Calculated properties

[r2SCAN] tetragonal InPt6As [P4/mmm, No. 123]: formation energy from the elements = -0.20 eV/atom
[r2SCAN] Sr2Rh3PdAs4 [P-4m2]: formation energy from the elements = -0.84 eV/atom
[r2SCAN] orthorhombic CuPd5Mg6 [Immm, No. 71]: formation energy from the elements = -0.61 eV/atom
[r2SCAN] ZrMnRhIr [F-43m]: formation energy from the elements = -0.77 eV/atom
[r2SCAN+rVV10] triclinic C26H18Br2N2Ni [P-1, No. 2]: formation energy from the elements = 0.04 eV/atom
[r2SCAN] tetragonal Zn3RhLa2Ge4 [P-4m2, No. 115]: formation energy from the elements = -0.60 eV/atom
[r2SCAN+U+rVV10] Cs3CoCl5 [I4/mcm]: formation energy from the elements = -1.93 eV/atom
[r2SCAN+rVV10] orthorhombic Nb2SiS10 [P21212, No. 18]: formation energy from the elements = -0.74 eV/atom